We ran rev-vdW-DF2 on the In$_2$S$_3$/In$_2$S$_3$ bilayer with α-In$_2$Se$_3$-type layers, octahedral sides outward and stacking sequence AcBbA BcCaB (+4% in-plane biaxial strain, sites labeled bottom to top, uppercase for anions and lowercase for cations) (remark: not checked against measurements) and found that its valence band edge referenced to the upper vacuum level is -7.162 eV and its E$_{CBM}$ − E$_{vac}$ (top side) is -6.520 eV.

When a parallel heterobilayer of MgBr$_2$ on GaSe with AbbA BcA stacking (stacking sequence read from the bottom up, capital letters denote anions, lattice-matched by strain) is calculated with LDA (remark: not checked against measurements), the valence band edge referenced to the upper vacuum level is -5.819 eV and the E$_{CBM}$ − E$_{vac}$ (top side) is -3.813 eV.

When a Janus monolayer of SnS-type Ge$_2$STe with the GeS half above and the GeTe half below (structural relaxation initialized in a polar state) is calculated with LDA (remark: not checked against measurements; another form is lower than the polar one), the valence band edge referenced to the upper vacuum level is -4.431 eV and the E$_{CBM}$ − E$_{vac}$ (top side) is -3.788 eV.

When a parallel bilayer of CdI2-type ZnBr2 in AbC BcA stacking (sites lettered from the bottom, anions in capitals) is calculated with optB86b-vdW (remark: not checked against measurements), the valence band edge referenced to the upper vacuum level is -7.070 eV and the E$_{CBM}$ − E$_{vac}$ (top side) is -3.866 eV.

We ran rev-vdW-DF2 on a 4-layer stack of WSi2N4 in AbBcBbA BcCaCcB CaAbAaC BcCaCcB stacking (sites lettered from the bottom, anions in capitals) (remark: not checked against measurements) and found that its valence band edge referenced to the upper vacuum level is -5.205 eV and its E$_{CBM}$ − E$_{vac}$ (top side) is -3.416 eV.

We ran optB86b-vdW on a bilayer of GaSe-type GaInS2 (S-Ga-In-S from the bottom) on ZrS2 in AbC BccB stacking (stacking sequence read from the bottom up, capital letters denote anions, lattice-matched by strain) (remark: not checked against measurements) and found that its valence band edge referenced to the upper vacuum level is -6.686 eV and its E$_{CBM}$ − E$_{vac}$ (top side) is -5.775 eV.

We ran rev-vdW-DF2 with spin-orbit coupling on a bilayer of GaSe-type GaInS2 (S-In-Ga-S from the bottom) on PtSe2 in AbC BccB stacking (stacking sequence read from the bottom up, capital letters denote anions, lattice-matched by strain) (remark: not checked against measurements) and found that its VB edge position at Γ relative to E$_{vac}$ on the upper side is -5.366 eV, its share of the VBM partial charge density in layer 1 from the bottom is 100 %, its share of the VBM partial charge density in layer 2 from the bottom is 0.00 %, its E$_{CBM}$(Γ) − E$_{vac}$ (top side) is -4.400 eV, its CBM weight on layer 1 from the bottom is 6 % and its CBM weight on layer 2 from the bottom is 94 %.

We ran r2SCAN+rVV10 on a bilayer of GaSe-type Ga2SeTe (Se-Ga-Ga-Te from the bottom) on ZrSe2 in AbC BccB stacking (stacking sequence read from the bottom up, capital letters denote anions, lattice-matched by strain) (remark: not checked against measurements) and found that its VB edge position at Γ relative to E$_{vac}$ on the upper side is -5.115 eV, its share of the VBM partial charge density in layer 1 from the bottom is 0.00 %, its share of the VBM partial charge density in layer 2 from the bottom is 100 %, its conduction band minimum at M relative to the top vacuum level is -4.765 eV, its CBM weight on layer 1 from the bottom is 99 % and its CBM weight on layer 2 from the bottom is 1 %.

We ran optB86b-vdW on a PtSSe (S-Pt-Se from the bottom) on HfS$_2$ bilayer with the HfS$_2$ layer on AbC and the PtSSe layer on BcA sites (stacking sequence read from the bottom up, capital letters denote anions, lattice-matched by strain) (remark: not checked against measurements) and found that its valence band edge referenced to the upper vacuum level is -5.550 eV and its E$_{CBM}$ − E$_{vac}$ (top side) is -4.617 eV.

We ran rev-vdW-DF2 on a bilayer of H-WSTe (Te-W-S from the bottom) on H-WSTe (S-W-Te from the bottom) in AbA CbC stacking (sites labeled bottom to top, uppercase for anions and lowercase for cations) (remark: not checked against measurements) and found that its valence band edge referenced to the upper vacuum level is -5.939 eV and its E$_{CBM}$ − E$_{vac}$ (top side) is -4.818 eV.

When a parallel bilayer of MoSi2N4 in AbBcBbA BcCaCcB stacking (under a vertical pressure of 8 GPa, sites lettered from the bottom, anions in capitals) is calculated with LDA (remark: not checked against measurements), the valence band edge referenced to the upper vacuum level is -4.960 eV and the E$_{CBM}$ − E$_{vac}$ (top side) is -3.747 eV.

We ran rev-vdW-DF2 with spin-orbit coupling on a bilayer of WSiGeN4 (N-Si-N-W-N-Ge-N from the bottom) on MoSi2N4 in AbBcBbA CaAbAaC stacking (sites lettered from the bottom, anions in capitals, strained to a common lattice) (remark: not checked against measurements) and found that its VBM relative to the vacuum level above (at 0.03 of the way from Γ to K) is -5.857 eV, its share of the VBM partial charge density in layer 1 from the bottom is 2 %, its share of the VBM partial charge density in layer 2 from the bottom is 98 %, its K-point conduction-band minimum (CBM) measured from the upper-surface vacuum level is -4.649 eV, its CBM weight on layer 1 from the bottom is 100 % and its CBM weight on layer 2 from the bottom is 0.00 %.

We ran optB86b-vdW on the antiparallel AbC AccA stacking of a GaSe-prototype AlSe layer on a HfSe$_2$ layer (stacking sequence read from the bottom up, capital letters denote anions, lattice-matched by strain) (remark: not checked against measurements) and found that its valence band edge referenced to the upper vacuum level is -5.578 eV and its E$_{CBM}$ − E$_{vac}$ (top side) is -5.061 eV.

When 6-layer WS$_2$ stacked AbA BcB AbA BcB CaC AbA from bottom to top (sites labeled bottom to top, uppercase for anions and lowercase for cations) is calculated with HSE06 on r2SCAN+rVV10 geometries (remark: not checked against measurements), the VB edge position at Γ relative to E$_{vac}$ on the upper side is -5.596 eV, the share of the VBM partial charge density in layer 1 from the bottom is 1 %, the share of the VBM partial charge density in layer 2 from the bottom is 7 %, the share of the VBM partial charge density in layer 3 from the bottom is 17 %, the share of the VBM partial charge density in layer 4 from the bottom is 31 % and the share of the VBM partial charge density in layer 5 from the bottom is 33 %.

When Se-Ga-Ga-S-S-Ga-Ga-Se (bottom to top) Ga$_2$SSe bilayer of GaSe-type layers in AbbA BccB stacking (sites labeled bottom to top, uppercase for anions and lowercase for cations) is calculated with r2SCAN+rVV10 (remark: not checked against measurements), the VBM relative to the vacuum level above (at 0.14 of the way from Γ to K) is -5.848 eV, the share of the VBM partial charge density in layer 1 from the bottom is 50 %, the share of the VBM partial charge density in layer 2 from the bottom is 50 %, the conduction band minimum at M relative to the top vacuum level is -3.652 eV, the CBM weight on layer 1 from the bottom is 52 % and the CBM weight on layer 2 from the bottom is 48 %.

We ran rev-vdW-DF2 on a bilayer of PtSSe (S-Pt-Se from the bottom) on ZrS2 in AbC BcA stacking (sites lettered from the bottom, anions in capitals, strained to a common lattice) (remark: not checked against measurements) and found that its valence band edge referenced to the upper vacuum level is -5.596 eV and its E$_{CBM}$ − E$_{vac}$ (top side) is -4.808 eV.